Calculated properties

| crystal | symmetry | measured | functional | shear modulus [GPa] | E [GPa] |
|---|---|---|---|---|---|
| A-site-ordered perovskite NdCu3Ru4O12 | - | - | r²SCAN | 91 | 243 |
| Heusler Ni$_2$ZrAl | - | - | r²SCAN | 36 | 100 |
| GdYZr3N5 | R3m | - | r²SCAN | 153 | 373 |
| ScAgSn | No. 62 | - | r²SCAN | 39 | 102 |
| KSnI3 | R-3 | - | r²SCAN | 3 | 8 |
| Co$_4$AsP$_3$ | No. 6 | - | r²SCAN | 108 | 271 |
| VMo2N3 | P63/mmc | - | r²SCAN | 205 | 507 |
| L21 Cu$_2$TiAl | - | - | r²SCAN | 67 | 175 |
| tetragonal CsPb$_2$Br$_5$ | No. 140 | - | r²SCAN+rVV10 | 11 | 28 |
| NaH | No. 225 | - | GGA-PBE | 19 | 46 |
| TiCuGe | No. 62 | - | GGA-PBE | 58 | 153 |
| TaC | No. 194 | TaC (Fm-3m): shear modulus 221 GPa, Young's modulus 560 GPa | r²SCAN | 213 | 526 |
| Ni$_2$AuIn$_4$Ga | No. 166 | - | r²SCAN | 35 | 94 |
| KVMoO$_6$ | No. 8 | - | r²SCAN+rVV10 | 32 | 81 |
| cubic SrTiO3 | Pm-3m | shear modulus 116.78 GPa (perovskite, cubic, 298 K, Hill average of single-crystal constants, ultrasonic pulse), Young's modulus 267 GPa | r²SCAN+U | 122 | 301 |
| RbScO$_2$ | No. 166 | - | GGA-PBE | 58 | 144 |